formula; case; functional; remark; result
(0001) face of 4H-SiC fully covered with OH, one on each surface Si atom; ordered monolayer of the silanetriol C11H24O3Si (O-H* + R-Si(OH)3 → O-Si(OH)2R* + H2O, R = undec-10-enyl), 4.88 molecules per nm², 2 per cell; rev-vdW-DF2; "on the hexagonally stacked one of this polytype's two terraces; the silanes aren't cross-linked"; "number of gauche bonds in the tails 0 per cell; mean number of bonds to the surface 1 per molecule; mean bond length from the molecule's Si to the surface's O 1.65 Å"
initially bare Si-Co-Si-trilayer-terminated CoSi2(111) after adsorption of 8.2 S per nm²; 1.10 nm² cell; r2SCAN+rVV10; a rebuilt layer, which a real surface needn't reach; "work function 5.27 eV; change in work function from the unmodified surface -0.06 eV"